{"compound": "tetragonal VMnRuAl", "space_group": "P4mm, No. 99", "method": "r²SCAN", "ε_2 at 0.5 eV excluding the intraband (Drude) term": 32, "ε_2 at 0.75 eV excluding the intraband (Drude) term": 24, "ε_2 at 1 eV excluding the intraband (Drude) term": 16, "ε_2 at 1.25 eV excluding the intraband (Drude) term": 18, "ε_2 at 1.5 eV excluding the intraband (Drude) term": 27, "ε_2 at 2 eV excluding the intraband (Drude) term": 30}
{"compound": "monoclinic Ca4Ge5Si2", "space_group": "P2/m, No. 10", "method": "r²SCAN", "ε_2 at 3 eV excluding the intraband (Drude) term": 12, "ε_2 at 5 eV excluding the intraband (Drude) term": 7.1}